First-principles data

Compound & Symmetry & System & Method & Remark & Formation energy [eV] \\
\hline
Li$_2$In$_2$STe$_3$ & C2, no. 5 & neutral tellurium-site vacancy (site 2 of 2), 32-atom cell, from the pure elements & DFT-r2SCAN & - & 2.1 \\
TeSe$_2$ & C2, no. 5 & neutral tellurium-site vacancy, 24-atom cell, Te-rich & rVV10 & - & 1.3 \\
TaIr2Ga & P4/mmm & neutral Ta vacancy, 32-atom cell, from the pure elements & DFT-r2SCAN & - & 3.2 \\
K$_2$Mn$_3$S$_4$ & P2/c, no. 13 & neutral manganese-site vacancy (site 2 of 2), 36-atom cell, from the pure elements & DFT-r2SCAN & not the ground state & 2.2 \\
Pt$_9$In$_2$Bi & P4/mmm, no. 123 & neutral bismuth-on-indium antisite, 24-atom cell, from the pure elements & DFT-HSE06 & doubtful: it includes the strain energy of another functional's geometry & 1.5 \\
CdHg$_2$Zn$_3$S$_6$ & P3m1, no. 156 & neutral interstitial cadmium, 48-atom cell, from the pure elements & r2SCAN+D3(BJ) & - & 0.9 \\
GaAl$_5$N$_3$As$_3$ & P1, no. 1 & neutral nitrogen-site vacancy (site 1 of 3), 24-atom cell, from the pure elements & r2SCAN+D3(BJ) & doubtful: it includes the strain energy of another functional's geometry & 3.0 \\
Ta$_3$W$_4$Mo$_2$ & P-3m1, no. 164 & neutral tantalum-on-tungsten antisite (next to 3 Mo, 4 Ta and 1 W), 36-atom cell, from the pure elements & PET-OMAD-S (machine-learned potential) & - & 0.0 \\
Al6PAs5 & P-4m2 & neutral Al vacancy (site 3 of 3), 48-atom cell, from the pure elements & DFT (LDA) & doubtful: it includes the strain energy of another functional's geometry & 3.6 \\
MgHf$_{12}$Al$_3$ & P4/mmm, no. 123 & neutral interstitial hydrogen, 32-atom cell, from the pure elements & r2SCAN+SOC & doubtful: it includes the strain energy of another functional's geometry & -0.7 \\
Pd$_{15}$AuIn$_4$ & P4/mmm, no. 123 & neutral indium-on-palladium antisite (site 1 of 6), 40-atom cell, from the pure elements & r2SCAN+SOC & doubtful: it includes the strain energy of another functional's geometry & -1.5 \\
In3AlAs2Sb2 & Pmm2 & neutral Al vacancy, 32-atom cell, from the pure elements & TM & doubtful: it includes the strain energy of another functional's geometry & 2.5 \\
LaYNi4Ga2 & P-6m2 & neutral La-on-Ni antisite (next to 3 Ga, 1 La, 3 Ni and 3 Y), 32-atom cell, from the pure elements & DFT-PBEsol & - & 2.3 \\
Mg3CdZn2Se6 & Cm & neutral Mg vacancy (site 2 of 3), 36-atom cell, from the pure elements & DFT-PBEsol & - & 4.8 \\
Ba2SrPd9 & C2/m & neutral Pd vacancy (site 1 of 3), 36-atom cell, from the pure elements & DFT-PBEsol & doubtful: it relaxed to a cell whose proportions differ from the given one's by over 8% & 1.4 \\
Al$_2$Se$_3$ & P3m1, no. 156 & neutral interstitial hydrogen, 45-atom cell, Se-rich & r2SCAN+D3(BJ) & - & 1.5 \\
W$_2$RuCuAl$_4$ & Pmm2, no. 25 & neutral copper-on-aluminum antisite (next to 8 Al and 4 W), 32-atom cell, from the pure elements & WC & doubtful: it includes the strain energy of another functional's geometry & 1.1 \\
Ba4SeTe3 & Cmmm & neutral Te vacancy (site 2 of 2), 32-atom cell, from the pure elements & vdW-DF2 & doubtful: it includes the strain energy of another functional's geometry & 5.3 \\
Cs$_4$TeHI & I4mm, no. 107 & neutral tellurium-on-iodine antisite, 35-atom cell, from the pure elements & DFT-r2SCAN & - & 2.1 \\
Mg$_3$Zr & P4/mmm, no. 123 & neutral zirconium-site vacancy, 48-atom cell, Zr-rich & DFT-r2SCAN & - & 2.1 \\
LiAg$_2$SbS$_4$ & I-4, no. 82 & neutral silver-site vacancy (site 2 of 2), 32-atom cell, from the pure elements & DFT-r2SCAN & - & 1.5 \\
MgCu$_2$O$_4$ & Imma, no. 74 & neutral interstitial lithium, 28-atom cell, from the pure elements & DFT-HSE06 & doubtful: it includes the strain energy of another functional's geometry & -5.7 \\
HgZn$_3$Se$_3$Te & P3m1, no. 156 & neutral tellurium-site vacancy, 32-atom cell, from the pure elements & DFT-HSE06 & doubtful: it includes the strain energy of another functional's geometry & 0.3 \\
ReO3-type AlF$_3$ & - & neutral interstitial aluminum, 64-atom cell, Al-rich & DFT-HSE06 & doubtful: it includes the strain energy of another functional's geometry & 7.9 \\